Calculated properties

reaction Ru(C6H6)* + O* → Ru* + cyclo[CH(O)CHCHCHCHCH]* on Ru(10-15) by rev-vdW-DF2 (remark: this method puts whole depositions too far uphill) → Δ$_{r}$E for separately adsorbed species 1.55 eV